DFT results

[PBEsol] rhombohedral CrMoCSi [R3m] (remark: without LO-TO splitting): ω_max(Γ) = 677 1/cm
[MACE-MPA-0 (machine-learned potential)] TiAg [Pm-3m] (remark: without LO-TO splitting): ω_max(Γ) = 167 1/cm
[Stillinger-Weber (force field)] Cd3ZnSe3Te [P3m1] (remark: without LO-TO splitting): ω_max(Γ) = 298 1/cm
[MACE-MPA-0+D3(BJ) (machine-learned potential)] hexagonal WMoS2Te2 [P-6m2], pressure: 4 GPa (remark: without LO-TO splitting): ω_max(Γ) = 421 1/cm
[PET-OMAD-S+D3(BJ) (machine-learned potential)] cesium tin(IV) iodide double perovskite, -2% axial strain in the [001] direction (remark: without LO-TO splitting): ω_max(Γ) = 170 1/cm
[PBEsol] trigonal SrGaGeH [P3m1], +2% (10-10) biaxial strain (remark: without LO-TO splitting): ω_max(Γ) = 1074 1/cm
[EAM (force field)] hcp silver [P63/mmc] (remark: without LO-TO splitting): ω_max(Γ) = 166 1/cm
[MACE-MPA-0 (machine-learned potential)] tetragonal Ba2HgZnO4 [P4/mmm], +1% (001) biaxial strain (remark: without LO-TO splitting): ω_max(Γ) = 599 1/cm